First-principles data

At the optB88-vdW//r2SCAN+rVV10 level, the reaction HfCl4 → HfCl3* + Cl* at a full inhibitor layer of benzotriazole (bound by benzotriazole + OH* → C6H4N3* + H2O; 4.2 per nm²), less one molecule per cell, on amorphous HfO2 with 6.7 OH per nm² (1.19 nm² cell) (remark: not checked against measurements; from a constrained structure, not a true saddle; one patch of a glass that a learned potential made; the top may be a constrained point on the way into the layer) shows a saddle-point energy relative to the isolated reactants of -0.43 eV and an inhibitor-induced shift in transition-state energy (inhibited minus uninhibited surface, each at its best site) of 1.57 eV.